| Formula | Symmetry | System | Method | Remark | Electronic density of states near the Fermi level (within about 0.2 eV) [states/eV per atom] |
|---|---|---|---|---|---|
| Nb$_2$Se | C2/m, No. 12 | (100) facet, film thickness 6.9 Å | vdW-DF-cx | doubtful | 0.641 |
| ZrTa2Nb3 | P4/mmm | (110) surface, 4.7 Å film | AM05 | doubtful | 1.365 |